## Hg3Zn3TeS2Se3 in P31m
DFT-LDA results
E_f: -0.40 eV per atom

## AuSbPI in P3m1
SCAN results
remark: doubtful: it includes the strain energy of another functional's geometry
E_f: 0.12 eV per atom

## Au2ScGaSe4 in P-3m1
GGA-PBEsol results
remark: doubtful: it includes the strain energy of another functional's geometry
E_f: -0.59 eV per atom

## TaAs in F-43m
GGA-PBEsol results
E_f: 0.59 eV per atom